DFT results

GaN, substitutional Au on the Ga site, charge 0, spin 1, about Cs symmetry, nucleus: Au with 4 N at 2.12 to 2.20 Å, part of the defect and with the most spin
functional: HSE06
remark: transition-metal guests' couplings missed their lab check; the ground state is unsure; the orbital term is left out, and may be large
¹⁹⁷Au Fermi contact term a_iso: -107 MHz
¹⁹⁷Au hyperfine anisotropy parameter (A∥ − a_iso)/2: -5.22 MHz

Si, pair made of substitutional Ga and substitutional Au, charge +1, spin 1/2, about Cs symmetry, nucleus: Au with 3 Si at 2.42 to 2.44 Å and 1 Ga at 2.64 Å, part of the defect, 2.42 Å from the atom with the most spin
functional: DD-PBE0 on HSE06 geometries
remark: transition-metal guests' couplings missed their lab check
¹⁹⁷Au Fermi contact term a_iso: -31.0 MHz
¹⁹⁷Au hyperfine anisotropy parameter (A∥ − a_iso)/2: 14.9 MHz

α-Al2O3 (R-3c), Au on Al's site, charge +1, spin 1/2, about C1 symmetry, nucleus: Au with 6 O at 1.97 to 2.16 Å, part of the defect and with the most spin
functional: PBEsol on HSE06 geometries
remark: transition-metal guests' couplings missed their lab check; the orbital term is left out, and may be large
¹⁹⁷Au Fermi contact term a_iso: -61.3 MHz
¹⁹⁷Au hyperfine anisotropy parameter (A∥ − a_iso)/2: 18.7 MHz

MgO (Fm-3m), Au on Mg's site, charge 0, spin 1/2, about D4h symmetry, nucleus: Au with 6 O at 2.19 to 2.37 Å, part of the defect and with the most spin
functional: PBEsol on HSE06 geometries
remark: transition-metal guests' couplings missed their lab check; the orbital term is left out, and may be large
¹⁹⁷Au Fermi contact term a_iso: -117 MHz
¹⁹⁷Au hyperfine anisotropy parameter (A∥ − a_iso)/2: -22.8 MHz